Calculated properties

Crystal; Space group; Case; Method; Remark; Result
first transition state in the aqueous cleavage of the Ge-Si bond of GeH2-Si on an edge of a ten-atom cage cut from silicon and capped with H, as on a (100) face, with Si elsewhere (a cluster model of SiGe) by F⁻; -; "3 further explicit waters, etchant at 1 mol/L, direct path with no adduct; at this point: Ge-F forms, Ge-O forms and Ge-Si breaks"; ωB97M-V/SMD//B3LYP-D4; -; "intrinsic atomic orbital (IAO) charge on the Ge center 0.73 e; intrinsic atomic orbital (IAO) charge of the departing silicon -0.41 e"
α-cristobalite SiO2(101) with 4.9 single silanols per nm²; -; "reaction Al-O-H* + Sn(NMe2)4 → Al-O-Sn(NMe2)3* + HNMe2 (next cycle's ligand exchange; following O-H* + AlMe3 → O-AlMe2* + CH4 and then O-AlMe2* + H2O → O-AlMe(OH)* + CH4 and then O-AlMe(OH)* + H2O → O-Al(OH)2* + CH4; the grafted Al is bonded to one O and one OH of the surface), 1.63 nm² cell"; rev-vdW-DF2//r2SCAN+rVV10; "r2SCAN+rVV10 missed its lab check on barriers; a barrierless path may exist; a lower path may exist; the starting surface has a lower form"; "reaction barrier with respect to the adsorbed initial state 0.18 eV; barrier height measured from the separated reactants -1.33 eV; transition-state energy relative to the adsorbed products 0.59 eV; overall activation energy (maximum energy increase from any state to any later state, including desorption) 0.76 eV"
amorphous Ga-Zn oxide (Ga:Zn = 1:5); -; O atom (neighbours Ga at 1.79 Å (which has 4 O), Ga at 1.83 Å (4 O), Zn at 2.12 Å (5 O)), defect-free, quenched sample 5; LAK ΔSCF on r2SCAN geometries; "not checked against measurements; a learned potential made the glass"; O 1s core-level shift (CLS) from the mean O binding energy in the pristine film 0.35 eV
4-atom Ru cluster on CH₃-terminated Si(111), with one CH₃ per top-layer Si atom; -; lowest form found, unreacted with the surface; HSE06+D3(BJ)//r2SCAN+rVV10; "the same calculation in r2SCAN+rVV10 missed its lab check; may include a change of the surface itself; an atom lies within the surface; the lowest form lies wholly beneath the top layer; the flat form isn't level"; "binding energy per atom relative to free atoms (positive = bound) 5.48 eV; energy cost of dividing into two surface-bound clusters with 2 and 2 atoms 2.72 eV"
bare, unpassivated NiSi(010) (space group No. 62, Pnma setting, b shortest); -; "O atom (bonded to C and Ti, and to Si of the surface; one of 2 alike) of intact adsorbed Ti(OiPr)4, coverage 0.44 per nm²"; PBEsol ΔSCF on r2SCAN+rVV10 geometries; "not checked against measurements; the thin slab distorts; the surface is metastable, as it has a lower form; partly dissociated, with a bond stretched by over 18%"; core-level O 1s binding-energy shift (relative to O bonded to C and Ti in gaseous Ti(OiPr)4, after adding the adsorbate-free surface's work function) 0.62 eV
a-InGaZnO (In:Ga:Zn = 1:3:6); -; "O atom (bonded to 2 Ga and 1 Zn; 1.87 Å from the defect) at an O vacancy holding two H (charge +2; as one H on metal and a hydroxyl; the missing O was bonded to 1 Ga and 3 Zn; nearest metals Ga at 1.6 Å, Zn at 2.1 Å, Zn at 2.1 Å, Zn at 2.6 Å and In at 3.4 Å)"; HSE06 on r2SCAN geometries; "such values missed their lab check; a learned potential made the glass"; ¹⁷O quadrupole coupling C_Q (eQV_zz/h) 3.78 MHz
a-InGaZnO₄ terminated by OH at an areal density of 6.9 nm⁻²; -; band of the Ga-O stretch of OH bonded to Ga (2 modes per cell) at the reacting site after the step O-HfCl3* + H2O → O-HfCl2(OH)* + HCl (earlier: HfCl4 binds at O-H and loses Cl as HCl), 1.2 nm² cell; PBEsol; "not checked against measurements; one small patch, and a learned potential made the glass; other bonds also changed, which the equation doesn't show; the product may have lower forms; rough, from few k-points"; sum of the two in-plane components of the infrared intensity per cell 210 km/mol
amorphous In-Zn oxide (In:Zn = 1:2); -; "Zn atom (bonded to 5 O; 3.03 Å from the defect) at an O vacancy holding two H (charge +2; as one H on metal and a hydroxyl; the missing O was bonded to 1 In and 3 Zn; nearest metals Zn at 1.9 Å, Zn at 2.0 Å, In at 2.2 Å, Zn at 2.2 Å and Zn at 2.8 Å)"; LAK on r2SCAN geometries; "such values missed their lab check; a learned potential made the glass"; ⁶⁷Zn NQCC (C_Q) -9.8 MHz
Pmc2₁ MgZnO₂ with an Mo-for-Mg substitution level of 3.12% (6.6×10²⁰ cm⁻³); -; ordered alloy, periodic array of neutral dopants, at the undoped r2SCAN lattice, site symmetry 1, no spin-orbit coupling; r2SCAN; "not checked against measurements; another form is close in energy, and other methods may prefer it"; "ΔE_VBM (doped minus undoped, host cores aligned) -0.014 eV; valence-band-edge spectral weight after doping 91 %; fraction of the valence band edge state on molybdenum 0.1 %; valence band edge spin splitting (minority minus majority) 0.005 eV; change in CBM energy due to doping, with the host atom cores as reference -0.101 eV; spectral weight retained by the conduction band edge 64 %"
alpha-aluminum(III) oxide; R-3c, rhombohedral; Fe at an interstitial site (Feᵢ), charge +3, 1 unpaired electron; r2SCAN; -; "Fe self-force constant along the softest principal axis 37.2 eV/Å²; middle eigenvalue of the on-site force-constant matrix of Fe 38.8 eV/Å²; maximum principal value of the onsite force-constant tensor Φii of the iron atom 46.0 eV/Å²"
an extra Ir atom in amorphous MgSiO3; -; charge +1, mean over cells' lowest sites; r2SCAN; a learned potential made the glass; "Ir Bader charge 0.47 e; total magnetization 2 μB"
clean (110) surface of RuAl; -; "surface Ru atom (bonded to 6 Al and 4 Ru, and to 3 C of the adsorbate; 0.4 Å above the adsorbate-free surface's top heavy atom) beside intact adsorbed (2,4-dimethylpentadienyl)(ethylcyclopentadienyl)ruthenium, coverage 1.00 per nm²"; RPBE ΔSCF on r2SCAN+rVV10 geometries; "its lab check passed, but had no case like this; partly dissociated, with a bond stretched by over 18%; its calibration, in a metal, may not carry over"; Ru 3d5/2 BE (vs. EF, one-point calibration to experiment) 279.43 eV
the reaction SiH3N(CH3)2* → SiH2N(CH3)2* + H* on Co/Si-terminated CoSi(100) precovered with 3.4 CH2CHCH2 per nm²; -; 1.17 nm² cell; harmonic transition-state theory on rev-vdW-DF2; "this method missed its lab check on clean surfaces' barriers; an adsorbed state may be short-lived; it may split as it lands; the barrier may be too high, as the path starts above the reactants' lowest state; the layer rearranges into a higher form than its reference, and a lower one may exist; may be too fast, as any rise to the separated fragments isn't counted"; "base-10 logarithm of the forward reaction rate constant in s⁻¹ at 200 °C 8.8; base-10 logarithm of the forward reaction rate constant in s⁻¹ at 300 °C 9.4; base-10 logarithm of the forward reaction rate constant in s⁻¹ at 400 °C 9.9"
amorphous In-Ga-Zn oxide (In:Ga:Zn = 5:1:3); -; "In atom (bonded to 5 O; 3.84 Å from the defect) at an O vacancy holding one H (charge -1; as H on metal; the missing O was bonded to 4 In; nearest metals In at 1.7 Å, In at 1.8 Å, In at 2.2 Å, In at 2.4 Å and Zn at 3.2 Å)"; r2SCAN; "such values missed their lab check, which had only other elements; a learned potential made the glass; it may ionize in a larger cell; metals trap two of the electrons, and in HSE06 such forms are almost never as stable as charge +1"; "indium-115 quadrupolar coupling C_Q -219 MHz; ηQ 0.64"
a-InGaZnO (In:Ga:Zn = 4:1:1); -; "O atom (of a hydroxyl; neighbours In at 2.25 Å (which has 6 O), In at 2.36 Å (6 O), In at 2.37 Å (4 O); H at 0.999 Å; 1.0 Å from the defect) at interstitial H (charge -1; as a hydroxyl; nearest metals In at 2.6 Å, In at 2.6 Å, In at 2.7 Å, Ga at 3.1 Å and In at 3.1 Å)"; r2SCAN; "such values missed their lab check; a learned potential made the glass; metals trap two of the electrons, and in HSE06 such forms are almost never as stable as charge +1; includes a lasting rearrangement of the glass"; "¹⁷O quadrupole coupling C_Q (eQV_zz/h) -3.94 MHz; ηQ 0.81"
beta-gallium sesquioxide; C2/m, monoclinic; Re at the Ga position (ReGa), charge +3, spin 1/2, on the Ga site with 6 O at a mean 2.00 Å, about Cs symmetry; DD-PBE0 on HSE06 geometries; -; "total gallium spin population 0.04 electrons; total oxygen spin population 0.21 electrons; total rhenium spin population 0.75 electrons"
CH₃CH₂O on the (110) surface of molybdenum precovered with 2.9 (CH₃)₃CN species per nm²; -; 1.75 nm² cell; optB88-vdW//rev-vdW-DF2; the same calculation in rev-vdW-DF2 missed its lab check on clean surfaces; formation energy referenced to gas-phase CH₄, H₂O and H₂ 0.14 eV
aqueous-phase scission of the silicon–germanium bond in Si(OH)₂F-GeH₃ (a molecular model for SiGe) by the OH⁻ ion; -; 3 further explicit waters, etchant at 1 mol/L, associative path; ωB97M-V/C-PCM//B3LYP-D4; "this method missed its lab check; ωB97M-V's barriers for Ge and SiGe are far above those from measured etch rates"; "ΔG‡ at 25 °C (maximum rise in G from the reactants or any prior minimum) 43.0 kJ mol⁻¹; log10 k (Eyring, per bond, k in s⁻¹, 25 °C, 1 M etchant) 5.3"
the reaction WF6* → WF5* + F* on Si-terminated tetragonal WSi2(112) precovered with 14.5 F per nm²; -; 1.24 nm² cell; harmonic transition-state theory on rev-vdW-DF2; "this method missed its lab check on clean surfaces' barriers; the barrier may be too high, as the path starts above the reactants' lowest state; the surface itself rearranges; counts from the reactant's rearranged layer; the top may be too high, as its layer is in a higher form than the reactant's; may include a further rebuilding of the surface; no saddle, and the path may rise further; may be too fast, as any rise to the separated fragments isn't counted"; log10 of the unblocked reaction probability per gas-surface encounter at 300 °C (no blocking by the layer) -10.8
gas-phase dissociative ionization e⁻ + Mo(NMe2)2 → Mo(NMe2) + NMe2⁺ (rearranged) + 2 e⁻; -; -; PBE0-D3(BJ)//ωB97X-D3(BJ); not checked against measurements; Eth (thermochemical, 0 K) 8.98 eV
La₂O₃ in the amorphous state; -; reaction La-O + NH3 → La-NH2 + H-O of one molecule with one La-O bond, at one 2.55 Å bond picked for a low transition state, with the attacked La bonded to 6 O, and the leaving O to 4 La at angles of 89°, 94° and 122° to the bond; r2SCAN+rVV10; "not checked against measurements; a learned potential made the glass; other bonds change too; the search is unsure in glasses with a metal"; energy of the pre-reaction complex relative to the gas-phase molecule and the bare glass -0.15 eV
elemental ruthenium; P6₃/mmc, hexagonal; ordered substitutional alloy with Mo occupying 1/16 of the Ru sites, neutral Ru15Mo cell of symmetry P-6m2, in tension along [0001], other stresses relaxed; PBEsol; -; "true axial stress σt under 1% tensile strain 5.90 GPa; true axial stress σt under 2.5% tensile strain 14.2 GPa; true axial stress σt under 5% tensile strain 26.3 GPa; true axial stress σt under 7.5% tensile strain 36.6 GPa; true axial stress σt under 10% tensile strain 44.5 GPa; true axial stress σt under 10.6% tensile strain 45.3 GPa"
β-trisilicon tetranitride; P6₃/m, hexagonal; B at the Si position neighboring Ti at the Si position (BSi–TiSi), charge 0, spin 1/2, about Cs symmetry, nucleus: Si with 4 N at 1.73 to 1.74 Å, 3.36 Å from the atom with the most spin, mean of 2 alike; DD-PBE0 on HSE06 geometries; the isotropic part lacks core polarization; "isotropic ²⁹Si hyperfine parameter A_iso 3.71 MHz; A_dip(²⁹Si) (A∥ = A_iso + 2A_dip) -0.45 MHz"
(-111)-oriented monoclinic HfO₂ with a bare surface; -; band of the Hf-Cl stretch of Cl bonded to Hf (one mode per cell) at the reacting site after the step HfCl3* → HfCl2* + Cl* (earlier: HfCl4 dissociates at its bond to Cl), 1.3 nm² cell; PBEsol; "not checked against measurements; the product may have lower forms; less sure, as it couples to atoms that were held; rough, from few k-points"; sum of the two in-plane components of the infrared intensity per cell 57 km/mol
the reaction CH3Cl* → CH3* + Cl* on Si-terminated Mo5Si3(110); -; -; RPBE//rev-vdW-DF2; -; energy of the activated complex relative to the reactant in the gas phase 0.62 eV
sphalerite-type cadmium(II) telluride; -; Te self-interstitial (Teᵢ), net spin 1 μB at charge +1 and 0 μB at charge 0; HISS; such values missed their lab check; "vertical emission energy for radiative electron capture at charge state +1 1.09 eV; vertical optical ionization energy, electron to the conduction band, initial charge state 0 1.72 eV; vertical emission energy for radiative capture of a hole by the defect in charge state 0 0.13 eV; vertical hole photoionization energy of the defect in charge state +1 0.76 eV"
zinc-blende SiGe; -; Ni at the Si position (NiSi), an ordered alloy, charge -2, spin 1, about C3v symmetry, nucleus: Si with 4 Ge at 2.40 Å, 7.84 Å from the atom with the most spin, mean of 6 alike; DD-PBE0 on HSE06 geometries; the isotropic part lacks core polarization; "isotropic ²⁹Si hyperfine parameter A_iso -4.33 MHz; A_dip(²⁹Si) (A∥ = A_iso + 2A_dip) -0.76 MHz"
aqueous cleavage of the Si-Si bond of SiF-Si at a corner of a ten-atom cage cut from silicon and capped with H, as on a (111) face (a cluster model of silicon) by water (helped by NH3); -; 3 further explicit waters, etchant at 1 mol/L, associative path; PBE0-D3(BJ)/SMD//B3LYP-D4; "this method missed its lab check; no saddle was found, so a constrained structure stands in for it"; Gibbs energy change from the separated reactants to transition state 2 (Si–Si bond scission) at 25 °C 46.8 kJ mol⁻¹
O interstitial in amorphous In-Ga-O (In:Ga = 1:5); -; at a site where it rests at charge 0 as a peroxide ion, with O bonded to Ga at 1.87 Å, Ga at 2.12 Å, and O bonded to Ga at 1.89 Å; DD-PBE0; "a learned potential made the glass; not checked against measurements, and a related check on crystals missed; a single hole may be bound too weakly; one site in one model; includes a lasting rearrangement of the glass"; correlation energy U including structural relaxation -0.53 eV
Er-doped polar orthorhombic Hf₀.₅Zr₀.₅O₂ (Pca2₁) with Er on 6.25% of cation sites and charge-compensating vacancies on 1.56% of O sites; -; clamped to the polar phase's (001) plane at -2% biaxial strain, in its own lowest orientation, one quasi-random Hf15Zr15Er2O63 cell; HSE06 on r2SCAN+rVV10 geometries; "not checked against measurements; 4f levels left out"; calculated E_gap (counting any defect levels) 4.9 eV
bare Cu2O(111); -; etch step Cl2(g) → 2 Cl (each on 1 Cu), with the surface's Cu-Cu formed, and Cu-Cu and Cu-Cu parted (Cl2 breaking its Cl-Cl bond), 1.24 nm² cell; rev-vdW-DF2//r2SCAN+rVV10; "not checked against measurements; the surface is metastable, as it has a lower form"; product energy relative to the separated reactants -3.81 eV
iridium monosilicide; Pnma, orthorhombic; Cl at an interstitial site (Clᵢ), under 1 bar of Cl2, if no compound forms; RPBE on rescaled r2SCAN geometries; "not checked against measurements; the small cell strains the interstitial, raising its energy"; "log₁₀ solubility of Cl (Cl/host atomic ratio) at 100 °C -71.8; log₁₀ solubility of Cl (Cl/host atomic ratio) at 400 °C -41.8; log₁₀ solubility of Cl (Cl/host atomic ratio) at 800 °C -27.9"